First-principles data

Task: estimate the r2SCAN result for InAsF<sub>6</sub> in R-3.
Answer: strongest infrared line 658 cm-1, strongest infrared line's intensity 808 km/mol, total infrared intensity 1884 km/mol and highest polar longitudinal frequency 714 cm-1

Q: What does r2SCAN + spin-orbit coupling give for electrons as charge carriers in NdPdAs in P6<sub>3</sub>/mmc (remark: The undoped crystal's own electrons and holes change the coefficient by 10 μV/K or more up to 10²¹ per cm³ at 300 K, up to 10²¹ at 600 K and up to 10²¹ at 900 K, and the second set's often at heavier doping and lower temperature too. Those values hang on the overlap, and on giving electrons and holes the same relaxation time. r2SCAN can close a real gap. In the DFT code and without spin-orbit coupling, HSE06 gives these bands no gap)?
A: The Seebeck coefficient at 300 K (doping 1e+18 per cm³) is -8 μV/K, the Seebeck coefficient at 300 K (doping 1e+19 per cm³) is -8 μV/K, the Seebeck coefficient at 300 K (doping 1e+20 per cm³) is -9 μV/K and the Seebeck coefficient at 300 K (doping 1e+21 per cm³) is -19 μV/K.

Task: estimate the r2SCAN + spin-orbit coupling result for Li<sub>2</sub>La<sub>2</sub>Si<sub>3</sub> in Cmcm (remark: The undoped crystal's own electrons and holes change the coefficient by 10 μV/K or more up to 10²⁰ per cm³ at 300 K, up to 10²¹ at 600 K and up to 10²¹ at 900 K, and the second set's often at heavier doping and lower temperature too. Those values, of which some even have their sign reversed, hang on the overlap, and on giving electrons and holes the same relaxation time. r2SCAN can close a real gap. HSE06 gives these bands no gap).
Answer: undoped Seebeck coefficient (c, 300 K) -11 μV/K, undoped Seebeck coefficient (c, 600 K) -10 μV/K and undoped Seebeck coefficient (c, 900 K) -6 μV/K

Q: What does r2SCAN + spin-orbit coupling give for electrons in MgHgS2 in Cm?
A: The Seebeck coefficient at 600 K (doping 1e+18 per cm³) is -384 μV/K, the Seebeck coefficient at 600 K (doping 1e+19 per cm³) is -197 μV/K and the Seebeck coefficient at 600 K (doping 1e+20 per cm³) is -66 μV/K.